Formula & Symmetry & Method & Enthalpy of formation [eV atom⁻¹] \\
\hline
LiCoBr₃ & Ama2, no. 40 & r2SCAN+U+rVV10 & -1.05 \\
NiAgAu & P4/nmm & DFT-r2SCAN & 0.04 \\
Au₂ScO₄ & C2/c, no. 15 & DFT-r2SCAN & -1.35 \\
Zr₂PtAl₂ & P4/mbm, no. 127 & DFT-r2SCAN & -0.86 \\
Fe₃O₂F₄ & Cmmm, no. 65 & r2SCAN+U & -2.20 \\
C₂₀H₁₀F₄I₂N₄ & P1̄, no. 2 & r2SCAN+rVV10 & -0.10 \\
CsRbPbF6 & P312 & DFT-r2SCAN & -2.59 \\
Sc₂Mg₂Ni & I4/mmm, no. 139 & DFT-r2SCAN & -0.22 \\